Computed values

- fluorinated MgO(111), with 13.1 bridging F per nm², recoil ejection of O from the surface, O recoil perpendicular to and away from the surface, site 2.18 Å below the outermost atom, 6 O–Mg surface bonds, cell area 0.91 nm², 0 K: r2SCAN molecular dynamics (remark: not checked against measurements; it probably has to squeeze past another atom; from the kinematics of one elastic head-on hit from behind, so not a sputtering threshold) minimum He ion energy needed to transfer the threshold recoil energy 34.8 eV, minimum Ne ion energy needed to transfer the threshold recoil energy 22.6 eV, minimum Ar ion energy needed to transfer the threshold recoil energy 27.3 eV, minimum Kr ion energy needed to transfer the threshold recoil energy 41.4 eV, minimum Xe ion energy needed to transfer the threshold recoil energy 57.6 eV, knock-on threshold (incident electron energy) 143 keV